Simulation summary

## wurtzite AlN in P63mc, #186, B_{Al}-N_{i} associate, charge 0, spin 1/2, about Cs symmetry, nucleus: N with 1 B at 1.64 Å and 3 Al at 1.91 to 1.95 Å, 2.59 Å from the atom with the most spin, mean of 2 alike
HSE06 results
isotropic ¹⁴N hfcc: 6.80 MHz
¹⁴N dipolar HFCC A_dip (A∥ = A_iso + 2A_dip): 1.40 MHz
¹⁴N quadrupole coupling constant e²qQ/h: 1.46 MHz
asymmetry parameter η: 0.06
site spin magnetisation (Voronoi-cell integration): 0.025 electrons
atomic s spin population ρs (PAW sphere): 0.003 electrons

## alpha-GaN, Fe_{Ga}-In_{Ga} associate, charge +1, spin 2, about Cs symmetry, nucleus: N with 1 Fe at 1.94 Å and 3 Ga at 1.98 to 1.99 Å, 1.94 Å from the atom with the most spin
HSE06 results
isotropic ¹⁴N hfcc: 5.23 MHz
¹⁴N dipolar HFCC A_dip (A∥ = A_iso + 2A_dip): -1.16 MHz
¹⁴N quadrupole coupling constant e²qQ/h: 0.75 MHz
asymmetry parameter η: 0.62
site spin magnetisation (Voronoi-cell integration): 0.090 electrons
atomic s spin population ρs (PAW sphere): 0.007 electrons

## h-BN in P63/mmc, #194, N_{B}-v_{B} associate, at the measured lattice, charge 0, spin 1/2, about Cs symmetry, nucleus: N with 3 N at 1.23 to 1.39 Å, part of the defect, 3.92 Å from the atom with the most spin
HSE06 results
isotropic ¹⁴N hfcc: -0.61 MHz
¹⁴N dipolar HFCC A_dip (A∥ = A_iso + 2A_dip): 0.19 MHz
¹⁴N quadrupole coupling constant e²qQ/h: 1.52 MHz
asymmetry parameter η: 0.03
site spin magnetisation (Voronoi-cell integration): -0.002 electrons
local p-channel spin population (PAW-sphere projection): -0.001 electrons